Simulation summary

According to derived from the Bethe-Salpeter equation (on r2SCAN's bands, from G0W0's gap), with any spin-orbit correction, layered lithium cobaltate has a photon energy of the first bright exciton, with its try's spin-orbit shift of 2.49 eV.
At the derived from HSE06, and from the Bethe-Salpeter equation (on r2SCAN's bands, from G0W0's gap), with any spin-orbit correction level, tetragonal Sr3GeO5 (space group I4cm, no. 108) shows a photon energy of the first bright exciton, with its try's spin-orbit shift of 4.96 eV.
According to derived from the Bethe-Salpeter equation (on r2SCAN's bands, from G0W0's gap), with any spin-orbit correction, jeppeite (potassium hexatitanate) has a photon energy of the first bright exciton, with its try's spin-orbit shift of 4.03 eV.
At the derived from HSE06, and from the Bethe-Salpeter equation (on r2SCAN's bands, from G0W0's gap), with any spin-orbit correction level, orthorhombic Sr2Si5N8 (space group Pmn2_1, no. 31) shows a photon energy of the first bright exciton, with its try's spin-orbit shift of 5.08 eV.
According to derived from HSE06, and from the Bethe-Salpeter equation (on r2SCAN's bands, from G0W0's gap), with any spin-orbit correction, MgSnO3 (space group R3c) (gap: G0W0) has a photon energy of the first bright exciton, with its try's spin-orbit shift of 4.73 eV.
At the derived from HSE06, and from the Bethe-Salpeter equation (on r2SCAN's bands, from G0W0's gap), with any spin-orbit correction level, LiNbO3-type magnesium metatitanate (gap: G0W0) shows a photon energy of the first bright exciton, with its try's spin-orbit shift of 4.95 eV.
At the derived from HSE06, and from the Bethe-Salpeter equation (on r2SCAN's bands, from G0W0's gap), with any spin-orbit correction level, triclinic scandium indium oxide Sc4In2O9 (space group P-1, no. 2) (gap: G0W0) shows a photon energy of the first bright exciton, with its try's spin-orbit shift of 5.21 eV.
According to derived from HSE06, and from the Bethe-Salpeter equation (on r2SCAN's bands, from G0W0's gap), with any spin-orbit correction, hexagonal NdHBr2 (space group P6_3/mmc, no. 194) has a photon energy of the first bright exciton, with its try's spin-orbit shift of 5.08 eV.
At the derived from HSE06+D3, and from the Bethe-Salpeter equation (on r2SCAN's bands, from G0W0's gap), with any spin-orbit correction level, Sm(OH)3 (space group P63/m) shows a photon energy of the first bright exciton, with its try's spin-orbit shift of 6.01 eV.
At the derived from HSE06, and from the Bethe-Salpeter equation (on r2SCAN's bands, from G0W0's gap), with any spin-orbit correction level, α-quartz germanium oxide (space group P3_121, no. 152) shows a photon energy of the first bright exciton, with its try's spin-orbit shift of 6.05 eV.
According to derived from HSE06, and from the Bethe-Salpeter equation (on r2SCAN's bands, from G0W0's gap), with any spin-orbit correction, CaGa2O4 (space group P21) (gap: G0W0) has a photon energy of the first bright exciton, with its try's spin-orbit shift of 5.23 eV.
At the derived from HSE06, and from the Bethe-Salpeter equation (on r2SCAN's bands, from G0W0's gap), with any spin-orbit correction level, rhombohedral neodymium bismuth aluminum oxide NdBiAl2O6 (space group R3, no. 146) (gap: G0W0) shows a photon energy of the first bright exciton, with its try's spin-orbit shift of 4.18 eV.
At the derived from HSE06, and from the Bethe-Salpeter equation (on r2SCAN's bands, from G0W0's gap), with any spin-orbit correction level, rock-salt barium monoxide shows a photon energy of the first bright exciton, with its try's spin-orbit shift of 3.62 eV.
At the derived from HSE06, and from the Bethe-Salpeter equation (on r2SCAN's bands, from G0W0's gap), with any spin-orbit correction level, ZnGeTeO6 (space group P312) shows a photon energy of the first bright exciton, with its try's spin-orbit shift of 4.49 eV.
At the derived from HSE06, and from the Bethe-Salpeter equation (on r2SCAN's bands, from G0W0's gap), with any spin-orbit correction level, wolframite indium tantalate (space group P2/c, no. 13) shows a photon energy of the first bright exciton, with its try's spin-orbit shift of 5.30 eV.
At the the Bethe-Salpeter equation (on r2SCAN's bands, from G0W0's gap), with any spin-orbit correction level, orthorhombic Ba3GeO4 (space group Pmn2_1, no. 31) shows a photon energy of the first bright exciton, with its try's spin-orbit shift of 3.54 eV.
At the derived from HSE06, and from the Bethe-Salpeter equation (on r2SCAN's bands, from G0W0's gap), with any spin-orbit correction level, triclinic ordered Hf0.25Zr0.75O2 (space group P1, no. 1) shows a photon energy of the first bright exciton, with its try's spin-orbit shift of 5.49 eV.
At the derived from HSE06+D3, and from the Bethe-Salpeter equation (on r2SCAN's bands, from G0W0's gap), with any spin-orbit correction level, triclinic (CH9N6)(C2H3O2N6) (space group P-1, no. 2) shows a photon energy of the first bright exciton, with its try's spin-orbit shift of 4.96 eV.